When S→Ru substitution (S in place of Ru) at the Σ3 (111)[1-10] symmetric tilt GB in CsCl-structure RuAl (one impurity atom per 0.62 nm²) is calculated with RPBE (remark: not checked against measurements), the segregation energy from a substitutional site in bulk RuAl (negative if bound) (most stable site) is -1.17 eV.